First-principles data

Crystal & Method & Remark & Result \\
\hline
antimonene monolayer contacted by ZrSiS & r2SCAN+rVV10 with HSE06 band edges & this method failed a lab check: a barrier's change between two contacts, against spectra & electron barrier height 1.244 eV; hole barrier height 0.225 eV \\
amorphous HfO2/AlCd interface & r2SCAN meta-GGA & a learned potential made the glass; this method failed a lab check: effective work function on HfO₂ & gate electrode EWF 3.456 eV \\
Pm-3m YPd3(100) on P-3m1 AgScSe2(0001) & r2SCAN+rVV10 with HSE06 band edges & this method failed a lab check: a barrier's change between two metals on one substrate & electron barrier height 1.09 eV; hole barrier height 0.26 eV \\
orthorhombic V3B4(001)/zinc-blende AlSb(110) stack & r2SCAN+rVV10 & - & shortest interatomic distance across the interface 2.28 Å; interface dipole potential -0.52 eV \\
CdZnTe2(001)/Pd5In3 interface & r2SCAN meta-GGA & - & interface energy per unit area 0.85 J/m² \\
C2/m As2Te3(001) on P21/m Zn3Mo2O9(001) & r2SCAN+rVV10 & - & interface separation energy 0.37 J/m²; shortest interatomic distance across the interface 2.49 Å; interface dipole potential -0.68 eV \\
I41/amd WB(001) on R-3m LiRhO2(0001) & r2SCAN+rVV10 with HSE06 band edges & this method failed a lab check: a barrier's change between two metals on one substrate & electron barrier height 2.22 eV; hole barrier height 1.16 eV \\
cubic CdSe(110)/cubic CsF(100) heterostructure & r2SCAN+rVV10 with HSE06 band edges & - & valence band step from CsF to CdSe 2.92 eV; conduction band step from CsF to CdSe -3.03 eV \\